| crystal | space group | method | result |
|---|---|---|---|
| tetragonal Ga1 In4 Mg3 | I4/mmm, No. 139 | r2SCAN meta-GGA | distance between the nearest magnesium and indium atoms 3.14 Å; distance between the nearest indium and gallium atoms 3.16 Å |
| monoclinic Al1 In1 Y2 Zn1 | P2₁/m, No. 11 | r2SCAN meta-GGA | distance between the nearest zinc and aluminum atoms 2.54 Å; distance between the nearest indium and aluminum atoms 2.79 Å; distance between the nearest yttrium and zinc atoms 2.87 Å |
| cubic Ag7 Sb1 | Fm3̄m, No. 225 | r2SCAN meta-GGA | distance between nearest silver atoms 2.96 Å; distance between the nearest silver and antimony atoms 2.96 Å |
| monoclinic Au2 Ti1 Zn3 | C2/m, No. 12 | r2SCAN meta-GGA | distance between the nearest gold and zinc atoms 2.54 Å; distance between nearest titanium atoms 2.72 Å |